Re2Fe2TiSc (Imm2, #44) by DFT (PBEsol) (remark: doubtful: the cell and its end members may not have kept one structure) -> mixing energy relative to ScTiFe4 and ScTiRe4 in the F-43m structure 26.34 meV atom⁻¹